{"compound": "BaAl2SiO6", "space_group": "P1", "method": "r2SCAN", "density [g/cm³]": 3.88, "energy relative to competing phases [meV/atom]": 83, "E_coh [eV per atom]": 6.30}